Computed values

crystal & symmetry & case & method & result \\
\hline
fcc Ir & Fm-3m & +0.8% biaxial strain in the (111) plane & vdW-DF2 & resistivity times mean free path, ρλ (in the basal plane) 3.910 10⁻¹⁶ Ω m²; resistivity times mean free path, ρλ (along c) 4.020 10⁻¹⁶ Ω m²; energy relative to the unstrained cell 3.380 meV/atom; mean in-plane stress, positive in tension 4.260 GPa \\
PdPtAgTa & I-4m2, tetragonal & on the lattice of TaRhPtPd & r2SCAN meta-GGA & resistivity times mean free path, ρλ (in the basal plane) 8.616 10⁻¹⁶ Ω m²; resistivity times mean free path, ρλ (along c) 18.53 10⁻¹⁶ Ω m² \\
AuO & P4_2/mmc, tetragonal & - & DFT (PBEsol) & resistivity times mean free path, ρλ (in the basal plane) 18.63 10⁻¹⁶ Ω m²; resistivity times mean free path, ρλ (along c) 16.11 10⁻¹⁶ Ω m² \\
Ru2TaSb & P4/mmm, tetragonal & - & r2SCAN meta-GGA & resistivity times mean free path, ρλ (in the basal plane) 15.71 10⁻¹⁶ Ω m²; resistivity times mean free path, ρλ (along c) 5.418 10⁻¹⁶ Ω m² \\
Pt2Rh & I4/mmm & - & DFT (PBEsol) & resistivity times mean free path, ρλ (in the basal plane) 3.296 10⁻¹⁶ Ω m²; resistivity times mean free path, ρλ (along c) 3.635 10⁻¹⁶ Ω m² \\
CuNiPdSi & I-4m2, tetragonal & - & r2SCAN meta-GGA & resistivity times mean free path, ρλ (in the basal plane) 11.00 10⁻¹⁶ Ω m²; resistivity times mean free path, ρλ (along c) 5.979 10⁻¹⁶ Ω m² \\
InBa2 & I4/mcm, tetragonal & - & DFT (PBEsol) & resistivity times mean free path, ρλ (in the basal plane) 46.52 10⁻¹⁶ Ω m²; resistivity times mean free path, ρλ (along c) 20.08 10⁻¹⁶ Ω m²; Poisson's ratio (Hill average) 0.291; longitudinal speed of sound in a polycrystal 2.501 km/s; transverse speed of sound in a polycrystal 1.358 km/s; elastic Debye temperature 126.3 K \\
MgLa2 & I4/mmm & - & DFT (PBEsol) & resistivity times mean free path, ρλ (in the basal plane) 10.33 10⁻¹⁶ Ω m²; resistivity times mean free path, ρλ (along c) 16.16 10⁻¹⁶ Ω m² \\